DFT results

Compound; Space group; Method; Result
trigonal SnMg₄SiO₈; P3m1, #156; DFT-PBEsol; direction-averaged hole mass m_h (harmonic mean) 3.389 m₀
hexagonal FeZr₂N; P6₃/mmc, #194; DFT (LDA); "DOS within ~0.2 eV of E_F 0.531 states/eV per atom; spin polarisation near the Fermi level -6.65 %; Voigt–Reuss–Hill shear modulus 82.87 GPa; isotropic Young's modulus in the Voigt–Reuss–Hill (VRH) scheme 216.9 GPa; C11 322.4 GPa; C12 117.1 GPa"
monoclinic C₆H₆ClNO; P2₁, #4; DFT (LDA); calculated band gap E_g 3.39 eV
orthorhombic RhCr; Amm2, #38; DFT-r2SCAN; average volume per atom 12.7 A^3/atom